Calculated properties

At the r²SCAN+rVV10 level, a neutral missing Se atom (VSe) (site 4 of 7) in Pt3S3Se7Sn2 (space group P3m1) (45-atom simulation cell) shows a mean density of states in a window of roughly ±0.4 eV centred on E_F of 0.184 states/eV per atom.

According to DFT-r2SCAN, Pt3Rh2 (space group I4/mmm) has a mean density of states in a window of roughly ±0.4 eV centred on E_F of 1.530 states/eV per atom.

At the r²SCAN+SOC level, a neutral missing Zn atom (VZn) (next to 3 Pd and 9 Zn) in PdZn5 (space group P-62m) (36-atom simulation cell) shows a mean density of states in a window of roughly ±0.4 eV centred on E_F of 0.268 states/eV per atom.

According to DFT-PBEsol, Pt2Si2Zr (space group Fmmm) (remark: doubtful: the cells may differ in a second way, such as a distortion that only some of them made, so their differences needn't come from the stated change) has a mean density of states in a window of roughly ±0.4 eV centred on E_F of 0.561 states/eV per atom.

At the DFT-r2SCAN level, a neutral missing Cu atom (VCu) (3-fold site) in covellite copper(II) sulphide (space group P63/mmc) (36-atom simulation cell) shows a mean density of states in a window of roughly ±0.4 eV centred on E_F of 0.384 states/eV per atom.

According to DFT-r2SCAN, Cu substituting for Fe in FeIn2O4 (space group I41/amd) (1 in 4) has a mean density of states in a window of roughly ±0.4 eV centred on E_F of 0.340 states/eV per atom, a spin polarization P close to the Fermi level of -69.45 %, a total spin moment m_s of the cell of 13.14 μB and a highest spin magnetic moment among all atomic sites of 3.842 μB.

According to DFT-PBEsol, Ca2Ta25C27 (space group Immm) (close pair) has a mean density of states in a window of roughly ±0.4 eV centred on E_F of 0.296 states/eV per atom.

According to r²SCAN+SOC, AgGe3La2Ni4 (space group C222) has a mean density of states in a window of roughly ±0.4 eV centred on E_F of 0.685 states/eV per atom.

At the r²SCAN+D3(BJ)-ATM level, LaPdGaN (space group P4/nmm) shows a mean density of states in a window of roughly ±0.4 eV centred on E_F of 0.326 states/eV per atom.

According to DFT-r2SCAN, a neutral missing Se atom (VSe) (next to 3 Ni) in a sheet of IrNi3Se8 (36-atom simulation cell) has a mean density of states in a window of roughly ±0.4 eV centred on E_F of 0.484 states/eV per atom.

At the DFT-PBEsol level, B-site F (FB) (site 1 of 2) in B4C3Fe4Y3 (space group I4/mmm) (dopant: F, 25%) shows a mean density of states in a window of roughly ±0.4 eV centred on E_F of 0.553 states/eV per atom, a spin polarization P close to the Fermi level of -35.45 %, a total spin moment m_s of the cell of 8.701 μB and a highest spin magnetic moment among all atomic sites of 2.500 μB.

At the DFT-PBEsol level, neutral interstitial B (B_{i}) in ε-triiron carbide (24-atom simulation cell) shows a mean density of states in a window of roughly ±0.4 eV centred on E_F of 0.849 states/eV per atom, a spin polarization P close to the Fermi level of -27.37 %, a total spin moment m_s of the cell of 30.29 μB and a highest spin magnetic moment among all atomic sites of 1.884 μB.

According to DFT-HSE06, Cl6Cs2MnTl (space group Fm-3m) has a mean density of states in a window of roughly ±0.4 eV centred on E_F of 0.142 states/eV per atom, a spin polarization P close to the Fermi level of 85.91 % and a highest spin magnetic moment among all atomic sites of 4.250 μB.

At the DFT-PBEsol level, a neutral Au-on-Sb antisite (AuSb) in Au2Ga2Sb (space group P63/mmc) (30-atom simulation cell) shows a mean density of states in a window of roughly ±0.4 eV centred on E_F of 0.349 states/eV per atom.

At the BEEF-vdW level, Ag-site Zn (ZnAg) (next to 6 Ag and 6 Pt) in Ag3Pt2 (space group R-3m) (1 out of 21) shows a mean density of states in a window of roughly ±0.4 eV centred on E_F of 0.397 states/eV per atom.

At the WC level, Pd-site Cu (CuPd) (site 4 of 4) in AuPd8Y3 (space group Cm) (1 out of 24) (remark: doubtful: the cells may differ in a second way, such as a distortion that only some of them made, so their differences needn't come from the stated change) shows a mean density of states in a window of roughly ±0.4 eV centred on E_F of 0.460 states/eV per atom.

At the DFT-r2SCAN level, In substituting for Ge (site 4 of 4) in Sn5Ge7 (space group P-4m2) (1 in 14) shows a mean density of states in a window of roughly ±0.4 eV centred on E_F of 0.135 states/eV per atom.

At the MS-PBEl level, Al8CuTi3 (space group Imm2) shows a mean density of states in a window of roughly ±0.4 eV centred on E_F of 0.433 states/eV per atom.

At the DFT-PBEsol level, CuCN2 (space group Cmcm) shows a mean density of states in a window of roughly ±0.4 eV centred on E_F of 0.311 states/eV per atom.

According to DFT-PBEsol, Ag5Ga4Zn2 (space group C2/m) has a mean density of states in a window of roughly ±0.4 eV centred on E_F of 0.281 states/eV per atom.

According to vdW-DF2, Se-site I (ISe) in AuBa2Se (space group Cmcm) (1 out of 8) has a mean density of states in a window of roughly ±0.4 eV centred on E_F of 0.637 states/eV per atom.

At the DFT-HSE06 level, AsPd5Zr (space group P4/mmm) shows a mean density of states in a window of roughly ±0.4 eV centred on E_F of 0.283 states/eV per atom.

According to DFT-r2SCAN, Al2CoNb (space group Fmmm) has a mean density of states in a window of roughly ±0.4 eV centred on E_F of 0.549 states/eV per atom, a spin polarization P close to the Fermi level of -48.05 %, a highest spin magnetic moment among all atomic sites of 2.153 μB and an excess enthalpy over a mechanical mixture of I4/mmm NbAl3 and I4/mmm NbCo3 of 152.3 meV per atom.

At the DFT-HSE06 level, a neutral Sb vacancy in Zr4AlC2Sb (space group P-6m2) (32-atom cell) shows a mean density of states in a window of roughly ±0.4 eV centred on E_F of 0.369 states/eV per atom.

According to r²SCAN+SOC, a neutral missing Ba atom (VBa) in Ba2PPd6Sn (space group R-3m) (30-atom simulation cell) (remark: doubtful: the average over energy may be far from the value at the Fermi level itself, and can even change the other way) has a mean density of states in a window of roughly ±0.4 eV centred on E_F of 0.360 states/eV per atom.

According to BEEF-vdW, Ga substituting for Zn (6-fold site) in Au6Zn8Sn (space group R-3) (1 in 16) (remark: doubtful) has a mean density of states in a window of roughly ±0.4 eV centred on E_F of 0.246 states/eV per atom.

At the DFT-r2SCAN level, In-site Ag (AgIn) in InMg2PtSr (space group I4mm) (1 out of 5) shows a mean density of states in a window of roughly ±0.4 eV centred on E_F of 0.481 states/eV per atom.

At the TM level, Ca3Ge3Pt2 (space group P21/m) shows a mean density of states in a window of roughly ±0.4 eV centred on E_F of 0.498 states/eV per atom.

At the mBEEF level, YNiCuSi2 (space group I-4m2) shows a mean density of states in a window of roughly ±0.4 eV centred on E_F of 0.390 states/eV per atom.

According to DFT-r2SCAN, a neutral Pt-on-Ti antisite in ZrTi2Pt9 (space group P4/mmm) (24-atom cell) (remark: doubtful: the average over energy may be far from the value at the Fermi level itself, and can even change the other way) has a mean density of states in a window of roughly ±0.4 eV centred on E_F of 0.508 states/eV per atom.

According to optPBE-vdW, Pd7V5 (space group C2/m) has a mean density of states in a window of roughly ±0.4 eV centred on E_F of 1.025 states/eV per atom.

According to DFT-r2SCAN, SiTaV (space group Pnma) has a mean density of states in a window of roughly ±0.4 eV centred on E_F of 0.402 states/eV per atom.